Simulation summary

WMoSi4 in C2/m, (100) surface, 11.7 Å film / LDA / ⟨dNN⟩: 2.537 Å / extent of the slab's atomic coordinates along the surface normal: 10.18 Å / shortest interatomic distance: 2.494 Å
FePd (10-10) in R-3m, 4.7 Å slab / PBE / ⟨dNN⟩: 2.493 Å / extent of the slab's atomic coordinates along the surface normal: 3.555 Å / shortest interatomic distance: 2.377 Å